Computed values

With PET-MAD-S 1.6 (machine-learned potential), we obtain for Ga6AsN5 (space group P31m) a longitudinal acoustic velocity (polycrystalline average) of 6.750 km/s, a polycrystalline shear wave velocity of 3.830 km/s and a Debye temperature (elastic) of 541.0 K.

With EAM (force field), we obtain for A15 Mo3Pt (space group Pm-3n) a longitudinal acoustic velocity (polycrystalline average) of 5.667 km/s, a polycrystalline shear wave velocity of 2.912 km/s and a Debye temperature (elastic) of 385.0 K.

Calculations on antiperovskite Ca3SnO with PBE (remark: doubtful) yield a longitudinal acoustic velocity (polycrystalline average) of 5.572 km/s, a polycrystalline shear wave velocity of 3.504 km/s and a Debye temperature (elastic) of 403.9 K.

Calculations on Sn3SiC4 (space group P-43m) with PET-OMAD-S (machine-learned potential) yield a longitudinal acoustic velocity (polycrystalline average) of 6.505 km/s, a polycrystalline shear wave velocity of 3.749 km/s and a Debye temperature (elastic) of 510.2 K.